First-principles data

LDA predicts that Au2SiSe3 (space group Cc) has a mean atomic volume of 22.0 Å^3/atom.

PBEsol+U gives Ga2CuS3Br (space group Cm, No. 8) a mean atomic volume of 21.1 Å^3/atom.